PBEsol predicts that a chlorine adatom on rhodium (111) (remark: not checked against measurements) has an energy of adsorption from the free atom (negative for stable adsorption) of -3.875 eV.
RPBE gives a single Cu adatom on Ag(111) under 1.5% of biaxial compression (remark: the same calculation in r2SCAN+rVV10 missed its lab check on metal adatoms) an energy of adsorption from the free atom (negative for stable adsorption) of -1.884 eV.
r²SCAN+rVV10 predicts that a nickel adatom on iridium (100) (remark: this method missed its lab check on metal adatoms; functionals disagree on its spin) has an energy of adsorption from the free atom (negative for stable adsorption) of -4.918 eV.
r²SCAN+rVV10 gives a single Pt adatom on Si(100)-(2×1), with one H on each dimer atom (remark: this method missed its lab check on metal adatoms; the adatom is metastable, as it's lower once it enters or rearranges the surface) an energy of adsorption from the free atom (negative for stable adsorption) of -5.031 eV.
r²SCAN+rVV10 predicts that a single Co adatom on Au(100) (remark: this method missed its lab check on metal adatoms) has an energy of adsorption from the free atom (negative for stable adsorption) of -3.750 eV.
RPBE predicts that an isolated V adatom on the bare TiN(100) surface (remark: the same calculation in r2SCAN+rVV10 missed its lab check on metal adatoms; the program warned about an electronic state) has an energy of adsorption from the free atom (negative for stable adsorption) of -2.008 eV.
RPBE gives a manganese adatom on platinum (100) (remark: the same calculation in r2SCAN+rVV10 missed its lab check on metal adatoms) an energy of adsorption from the free atom (negative for stable adsorption) of -4.199 eV.
RPBE predicts that a single Mo adatom on Al(111) with Bi in a quarter of its top layer (remark: the same calculation in r2SCAN+rVV10 missed its lab check on metal adatoms; the adatom is metastable, as it's lower once it enters or rearranges the surface; the adatom is partly embedded, or the surface buckles under it; the added element's arrangement is assumed) has an energy of adsorption from the free atom (negative for stable adsorption) of -3.790 eV.